When wurtzite AlN doped with 33.3% Y on the cation sites (film orientation (0001), -2% biaxial strain, single quasi-random Al$_{32}$Y$_{16}$N$_{48}$ supercell, mono-domain) is calculated with LDA (remark: not checked against measurements), the stiffness tensor element c$_{11}$ is 257 GPa, the stiffness tensor element c$_{12}$ is 143 GPa, the stiffness tensor element c$_{13}$ is 137 GPa, the stiffness tensor element c$_{33}$ is 249 GPa and the stiffness tensor element c$_{44}$ is 58 GPa. When wurtzite AlN with Y on 4.17% of the cation sites (stress-free, one quasi-random Al46Y2N48 cell, single domain) is calculated with PBEsol (remark: not checked against measurements), the stiffness tensor element c$_{11}$ is 354 GPa, the stiffness tensor element c$_{12}$ is 135 GPa, the stiffness tensor element c$_{13}$ is 112 GPa, the stiffness tensor element c$_{33}$ is 326 GPa and the stiffness tensor element c$_{44}$ is 104 GPa. When polar orthorhombic (Pca21) HfO2 with Be on 3.12% of the cation sites and compensating vacancies on 1.56% of the O sites ((001) film at -2% biaxial strain, one quasi-random Hf31BeO63 cell, single domain, axis 1 the long one and 3 along the polarization as counted from fluorite) is calculated with PBEsol (remark: not checked against measurements), the stiffness tensor element c$_{11}$ is 423 GPa, the stiffness tensor element c$_{22}$ is 382 GPa, the stiffness tensor element c$_{33}$ is 396 GPa, the stiffness tensor element c$_{23}$ is 138 GPa, the stiffness tensor element c$_{13}$ is 139 GPa and the stiffness tensor element c$_{12}$ is 190 GPa. We ran PBEsol on wurtzite Al0.83Sc0.17N with Y on 2.08% of the cation sites (stress-free, one quasi-random Al39Sc8YN48 cell, single domain) (remark: not checked against measurements) and found that its stiffness tensor element c$_{11}$ is 320 GPa, its stiffness tensor element c$_{12}$ is 141 GPa, its stiffness tensor element c$_{13}$ is 124 GPa, its stiffness tensor element c$_{33}$ is 255 GPa and its stiffness tensor element c$_{44}$ is 96 GPa. We ran PBEsol on wurtzite Al$_{0.67}$Sc$_{0.33}$N alloyed with Mg at 4.17% of the metal sites and O at 4.17% of the non-metal sites (no applied stress, one SQS realization with cell contents Al$_{30}$Sc$_{16}$Mg$_2$N$_{46}$O$_2$, uniformly poled (one domain)) (remark: not checked against measurements) and found that its stiffness tensor element c$_{11}$ is 289 GPa, its stiffness tensor element c$_{12}$ is 150 GPa, its stiffness tensor element c$_{13}$ is 132 GPa, its stiffness tensor element c$_{33}$ is 161 GPa and its stiffness tensor element c$_{44}$ is 99 GPa. We ran r2SCAN on wurtzite GaN doped with 6.25% B on the cation sites (no applied stress, one SQS realization with cell contents Ga$_{45}$B$_3$N$_{48}$, uniformly poled (one domain)) (remark: not checked against measurements) and found that its stiffness tensor element c$_{11}$ is 376 GPa, its stiffness tensor element c$_{12}$ is 134 GPa, its stiffness tensor element c$_{13}$ is 98 GPa, its stiffness tensor element c$_{33}$ is 413 GPa and its stiffness tensor element c$_{44}$ is 103 GPa. We ran HSE06 on wurtzite Al0.67Sc0.33N with Ca on 2.08% of the cation sites and Hf on 2.08% of the cation sites (stress-free, one quasi-random Al30Sc16HfCaN48 cell, single domain) (remark: not checked against measurements) and found that its stiffness tensor element c$_{11}$ is 303 GPa, its stiffness tensor element c$_{12}$ is 148 GPa, its stiffness tensor element c$_{13}$ is 133 GPa, its stiffness tensor element c$_{33}$ is 198 GPa and its stiffness tensor element c$_{44}$ is 103 GPa. We ran HSE06 on polar orthorhombic (Pca21) ZrO$_2$ with Y on 3.12% of the cation sites and Ta on 3.12% of the cation sites (fully relaxed (zero stress), one Zr$_{30}$YTaO$_{64}$ SQS realization, single ferroelectric domain, Voigt axes 1 ∥ long lattice vector and 3 ∥ P counted from fluorite) (remark: not checked against measurements) and found that its stiffness tensor element c$_{11}$ is 341 GPa, its stiffness tensor element c$_{22}$ is 399 GPa, its stiffness tensor element c$_{33}$ is 391 GPa, its stiffness tensor element c$_{23}$ is 129 GPa, its stiffness tensor element c$_{13}$ is 97 GPa and its stiffness tensor element c$_{12}$ is 131 GPa.